Within PW91, Pt2LaZn intermetallic [P4/mmm] is found to have an electronic density of states near the Fermi level (within about 0.2 eV) of 0.395 states/eV per atom, an avg. Fermi velocity vF of 6.317 10⁵ m/s, a Voigt–Reuss–Hill shear modulus of 26.98 GPa, a Hill Young's modulus EH of 74.92 GPa, an elastic stiffness coefficient c11 of 123.9 GPa and an elastic stiffness coefficient c12 of 91.05 GPa.